Calculated properties

- alpha-NbO2 (I41/a), (110) surface: r²SCAN specific surface energy 1.23 J/m²
- orthorhombic Cd4BaGe2(151) slab (No. 65): r²SCAN workfunction 3.47 eV
- tetragonal Fe2HoB2(116) slab (No. 139): r²SCAN workfunction 3.36 eV
- monoclinic Dy2O3 (C2/m): r2SCAN+rVV10 mass per unit volume 9.12 g/cm3, E_hull (compound itself excluded from the hull) 16 meV per atom; vs experiment: Dy2O3 (Ia-3): density 8.16 g/cm³
- orthorhombic Nb8RaO14 (No. 55): AMSET without the carriers' screening of phonons (r2SCAN's bands fitted to HSE06's, with spin-orbit coupling) hole mobility at 600 K (AMSET) 1 cm2/V·s, AMSET power factor S²σ at optimal hole doping at 600 K 3.1 μW/(cm K²), AMSET-predicted Seebeck coefficient α at nh = 10¹⁹ cm⁻³ and T = 600 K 562 μV K⁻¹, ZT_max (p-type, T = 600 K, κph assumed) 0.18, μh (AMSET, 600 K, second-best axis) 1 cm2/V·s, hole POP scattering rate at 600 K (undoped crystal) 199.8 per ps
- BaSrZnP2 (Cmc21): r2SCAN's bands fitted to HSE06's (with spin-orbit coupling) Eg of the adopted band structure in HSE06 with spin-orbit interaction 1.28 eV
- cubic Ba3NF3 (No. 221): r²SCAN atomic volume 24.0 Å3/atom
- tetragonal Nb4TaBa2O9 (No. 123): Eliashberg theory (on r2SCAN's linear response, with PBEsol's spin-orbit correction) Bc(0 K) 0 mT
- tetragonal Hf3Si2 (No. 127): r²SCAN mass per unit volume 10.95 g/cm3, E_hull (compound itself excluded from the hull) -21 meV per atom, cohesion energy 6.53 eV atom⁻¹, total density of states (TDOS) at EF 0.64 per eV per atom; vs experiment: density 10.92 g/cm³ (U3Si2 type)
- orthorhombic Mo3Sc2O12 (No. 60): r2SCAN with independent particles and HSE06's gap, at long wavelengths long-wavelength birefringence in the independent-particle approximation 0.010, zero-frequency IPA refractive index n(0) 1.86
- tetragonal CuPN2(111) slab (No. 122): r²SCAN (remark: may be polar) specific surface energy 1.71 J/m²
- Ti4V3 (R-3m), (01-15) surface: PBEsol workfunction 3.69 eV
- rhombohedral Rh2Se3 (No. 166): r2SCAN+rVV10, from the Fermi surface average unscreened plasma frequency 2.71 eV
- tetragonal SnZnLi2Se4(100) slab (No. 82): r2SCAN+rVV10 specific surface energy 0.67 J/m²
- tetragonal InRbTe2 (No. 140): r2SCAN+rVV10 atomic volume 36.1 Å3/atom
- tetragonal TaBa2O4 (No. 139): r²SCAN minimum plasma frequency over all directions 2.38 eV, maximum plasma frequency over all directions 3.72 eV, plasma frequency ωp along a 3.72 eV, plasma frequency along the b axis 3.72 eV, ωp,c 2.38 eV, root mean square Fermi velocity 4.89 10⁵ m/s